According to HSE, C12H12Cl4N2O2Pu (No. 2) has a calculated min. direct gap of 2.56 eV. At the HSE level, Cs3PbGe2Br9 (P-3m1) shows a calculated min. direct gap of 1.27 eV, a calculated SOC-corrected band gap of 0.66 eV and a calculated minimum vertical band gap in the presence of SOC of 0.66 eV. At the HSE level, RhTlK2Br6 (No. 148) shows a calculated min. direct gap of 2.33 eV, a calculated SOC-corrected band gap of 2.18 eV and a calculated minimum vertical band gap in the presence of SOC of 2.23 eV. According to HSE, NiHgCl5 (No. 15) has a calculated min. direct gap of 1.30 eV and a calculated SOC-corrected band gap of 1.27 eV. At the HSE level, FrMn(HSO4)(SO4)·2H2O (No. 1) shows a calculated min. direct gap of 5.60 eV and a calculated SOC-corrected band gap of 5.51 eV. According to HSE, CuPtCl4 (C2/c) has a calculated min. direct gap of 1.65 eV. According to HSE, LaNb2O6Cl (Pnma) has a calculated min. direct gap of 4.15 eV and a calculated SOC-corrected band gap of 4.14 eV. At the r2SCAN+rVV10 level, AuBiRb2Cl6 (No. 1) shows a calculated min. direct gap of 3.56 eV and a calculated SOC-corrected band gap of 2.69 eV. At the HSE level, Sn2CaSe3 (No. 71) shows a calculated min. direct gap of 0.97 eV, a calculated SOC-corrected band gap of 0.71 eV and a calculated minimum vertical band gap in the presence of SOC of 0.82 eV. At the HSE level, (PCl4)(ICl2) (P-421m) shows a calculated min. direct gap of 3.36 eV, a calculated SOC-corrected band gap of 3.04 eV and a calculated minimum vertical band gap in the presence of SOC of 3.14 eV. According to r2SCAN+rVV10, AuCsPSeS2 (No. 12) has a calculated min. direct gap of 1.76 eV and a calculated SOC-corrected band gap of 1.69 eV. According to HSE, Ta2NiMg2O8 (No. 15) has a calculated min. direct gap of 5.30 eV and a calculated SOC-corrected band gap of 4.91 eV. At the HSE level, VYb2GdO6 (No. 12) shows a calculated min. direct gap of 0.68 eV. At the HSE level, MnMgBi2Se4Br2 (No. 12) shows a calculated min. direct gap of 2.04 eV and a calculated SOC-corrected band gap of 1.50 eV. At the HSE level, C7H3BaNO4 (No. 15) shows a calculated min. direct gap of 4.54 eV and a calculated SOC-corrected band gap of 4.46 eV. According to HSE, BeLi4O3 (No. 9) has a calculated min. direct gap of 6.39 eV and a calculated SOC-corrected band gap of 6.34 eV. At the HSE level, V2TiAlO6 (No. 146) shows a calculated min. direct gap of 1.40 eV. At the HSE level, Li14P2O3N6 (No. 147) shows a calculated min. direct gap of 5.33 eV and a calculated SOC-corrected band gap of 5.19 eV. At the HSE level, In3FrBr8 (No. 164) shows a calculated min. direct gap of 3.00 eV, a calculated SOC-corrected band gap of 2.67 eV and a calculated minimum vertical band gap in the presence of SOC of 2.94 eV. At the HSE level, MnCd2CeO6 (No. 14) shows a calculated min. direct gap of 3.32 eV. According to HSE, Ra2ScWO6 (R-3m) has a calculated min. direct gap of 1.19 eV. According to HSE, TiLi3KO4 (No. 2) has a calculated min. direct gap of 6.52 eV and a calculated SOC-corrected band gap of 6.45 eV. At the HSE level, CrMgLiO4 (No. 63) shows a calculated min. direct gap of 2.51 eV. According to r2SCAN+U, Cr2Sr2CsF11 (No. 139) has a calculated min. direct gap of 4.20 eV. According to r2SCAN+rVV10, K4NaCuO2Se (P4/mmm) has a calculated min. direct gap of 1.41 eV. At the HSE level, PuThBa2O6 (No. 87) shows a calculated min. direct gap of 3.72 eV. At the HSE level, C11H12O6 (No. 2) shows a calculated min. direct gap of 4.08 eV and a calculated SOC-corrected band gap of 4.03 eV. According to HSE, palladium(II) oxide chloride (No. 141) has a calculated min. direct gap of 2.73 eV and a calculated SOC-corrected band gap of 2.49 eV. As measured, Y2S3 (monoclinic, P21/m) has a band gap of 2.58 eV. At the HSE level, diyttrium trisulfide (No. 62) shows a calculated min. direct gap of 1.45 eV and a calculated SOC-corrected band gap of 1.44 eV. According to HSE, IrAg2Cl2F4 (No. 2) has a calculated min. direct gap of 1.68 eV. At the HSE level, Ce2LaNa3S6 (No. 12) shows a calculated min. direct gap of 2.88 eV. According to HSE, MoCu3O3F3 (No. 146) has a calculated min. direct gap of 1.91 eV and a calculated SOC-corrected band gap of 1.80 eV.